Within r2SCAN, Rb3La2InO6 [C2/m, No. 12] is found to have an electron effective mass at 2° from the a axis of 0.44 mₑ, a conduction-band effective mass along b of 0.46 mₑ and a m_e* at 2° from the ab-plane normal of 0.49 mₑ.
Within r2SCAN+rVV10, NaOs2Br8 [P-1, No. 2] is found to have an electron mass 5° off the [101] direction of 5.6 mₑ, a conduction-band effective mass 9° off the ac-plane normal of 13 mₑ and an electron mass 13° off the [10−1] direction of 14 mₑ.